Computed values

When the band of the O-H stretch of OH bonded to Si (2 modes per cell) at the reacting site before the step O-H* + HfCl4 → O-HfCl3* + HCl on amorphous SiO2 surface with 4.1 OH groups per nm² (cell area 1.5 nm²) is calculated with r²SCAN+rVV10 (remark: one small patch, and a learned potential made the glass), the average bond length for the stretching mode is 0.960 Å and the bond-parallel Cartesian force constant k_∥ between the two bonded atoms is 50.7 eV/Å².
When the band of the Si-H stretch of SiH bonded to three Si (one mode per cell) at the reacting site after the step SiH3* → SiH* + H2(g) (at two bonded surface atoms (Ge-SiH3 and Ge-H)) on Si(110) covered with hydrogen except at the reacting site (cell area 1.3 nm²) is calculated with rev-vdW-DF2 (remark: the product may have lower forms), the average bond length for the stretching mode is 1.505 Å.
When the band of the antisymmetric N-H stretch of weakly hydrogen-bonded NH2 bonded to Si (mixed with the symmetric N-H stretch of hydrogen-bonded NH2 bonded to Si; one mode per cell) on amorphous Si3N4 at surface coverages of 4.3 nm⁻² for NH2 and 4.3 nm⁻² for NH (cell area 1.2 nm²) is calculated with rev-vdW-DF2 (remark: one small patch, and a learned potential made the glass), the average bond length for the stretching mode is 1.026 Å.